At the SevenNet-0 (machine-learned potential) level, ordered Ca$_{0.5}$Sr$_{0.5}$TiO$_{3}$ (space group #123) shows a V/N of 12.0 Å³/atom. At the DFT (LDA) level, Fe$_{2}$CoAl (space group #123) shows a net magnetic moment μ of 1.32 μB per atom.